## AgAl3 (Cmmm)
GGA-PBEsol results
unit-cell parameter a: 5.684 Å
lattice constant b: 8.004 Å
unit-cell edge length c: 2.869 Å
density: 4.803 g/cm³
average nearest-neighbor distance: 2.842 Å

## AgNiCu2Al4 (Pmmm)
GGA-PBE results
density: 6.005 g/cm³
average nearest-neighbor distance: 2.585 Å
unit-cell parameter a: 2.964 Å
lattice constant b: 5.825 Å
unit-cell edge length c: 6.433 Å
⟨dNN⟩ (Ag site, 14-fold coordination): 2.852 Å